Calculated properties

IrCl(CO)₃ on Si-precovered Ir(111) (7.8 Si/nm²) (surface cell area 1.03 nm²) was studied in r2SCAN+rVV10//rev-vdW-DF2 (remark: the same calculation in rev-vdW-DF2 missed its lab check on clean surfaces; a bond is so stretched that an adsorbate may be little more than its pieces; it may split as it lands), where its chemisorption or physisorption energy (negative if bound) equals -3.25 eV and its E_ads − E_ads(clean surface), positive if weaker equals 0.70 eV.
Hf(NEtMe)4 adsorbed on hydroxylated bixbyite In2O3(111), with 3.4 bridging OH per nm² (adsorbed as the whole molecule, 0.56 per square nanometre) was studied in RPBE-D3//r2SCAN+rVV10 (remark: not checked against measurements; at best metastable, as a reacted form is lower in r2SCAN+rVV10; a bond of the surface opens), where its E_slab+ads − E_slab − E_ads,free equals -1.47 eV.
SiH2Cl2 adsorbed on Ru/Si-terminated CsCl-type RuSi(110) precovered with 7.2 Cl per nm² (0.97 nm² cell) was studied in optB88-vdW//rev-vdW-DF2 (remark: the same calculation in rev-vdW-DF2 missed its lab check on clean surfaces; the layer rearranges into a higher form than its reference, and a lower one may exist), where its chemisorption or physisorption energy (negative if bound) equals -0.46 eV.
Within rev-vdW-DF2, Ni(CH₂CHCH₂)₂ on Si-terminated NiSi₂(111) with a preadsorbed CH₂CHCH₂ density of 5.2 × 10¹⁴ cm⁻² (surface cell area 1.15 nm²) (remark: this method missed its lab check on clean surfaces; the surface itself rearranges; it may split as it lands; the layer has a lower arrangement that the search missed; the search may have missed a lower arrangement of the layer) is found to have a chemisorption or physisorption energy (negative if bound) of -0.59 eV.